Ba2Ir5B4 (space group Fmmm) by r2SCAN meta-GGA -> ρλ along the worst axis 24.7 ×10⁻¹⁶ Ω m²
Hf2TiAgN (space group P4/mmm) by r2SCAN meta-GGA -> plasma frequency ωp 3.19 eV, vF,rms 4.11 ×10⁵ m/s, resistivity–mean free path product (ρλ) 21.4 ×10⁻¹⁶ Ω m², minimum plasma energy ħω_p 2.75 eV, ωp,max 3.39 eV, resistivity–mean free path product along the best axis 19.7 ×10⁻¹⁶ Ω m²
La3Pd2Zn2Si4 (space group Immm) by r2SCAN meta-GGA -> electric field gradient Vzz at Pd 16.7 ×10²¹ V/m², electric field gradient asymmetry η at the palladium nucleus 0.00, Pd quadrupolar coupling constant CQ (absolute value) 267 MHz, highest nuclear quadrupole resonance frequency of palladium 80.0 MHz, electric field gradient Vzz at Zn -3.27 ×10²¹ V/m², electric field gradient asymmetry η at the zinc nucleus 0.11
Hf9InAl2 (space group P4/mmm) by r2SCAN meta-GGA -> ħω_p (intraband, unscreened) 3.25 eV, minimum unscreened ħω_p over polarizations 3.17 eV, energy of the lowest-lying plasmon 16.78 eV, plasmonic FOM (−Re ε/Im ε) at 633 nm 0.03, solar absorptivity of the opaque material 38 %, visible light transmittance of a 10 nm film 18 %
Y2PtAuIn4 (space group Amm2) by r2SCAN meta-GGA -> Y 4d contribution to N(EF) in states per eV per Y atom 0.47, Pt 5d contribution to N(EF) in states per eV per Pt atom 0.13, Au 5d contribution to N(EF) in states per eV per Au atom 0.054, In 5s contribution to N(EF) in states per eV per In atom 0.017, In 5p contribution to N(EF) in states per eV per In atom 0.18
LiSmSn (space group P63mc) by r2SCAN meta-GGA (remark: metallic, and in good metals electrons carry most of the heat) -> bulk modulus divided by modulus of rigidity 1.23, speed of longitudinal sound waves 4.26 km s⁻¹, vt 2.66 km s⁻¹, mean sound speed 2.93 km s⁻¹, Debye temperature 301 K, κL,min 0.63 W/(m K)
Mg5Se4S (space group Immm) by r2SCAN meta-GGA -> mean Bader atomic volume of magnesium 6.0 Å³, mean Bader atomic volume of selenium 34.4 Å³, mean Bader atomic volume of sulfur 31.6 Å³
Mn3Fe3(PO4)4 (space group P21) by r²SCAN+U -> mean Bader atomic volume of manganese 11.3 Å³, mean Bader atomic volume of iron 11.1 Å³, mean Bader atomic volume of phosphorus 2.7 Å³, mean Bader atomic volume of oxygen 14.4 Å³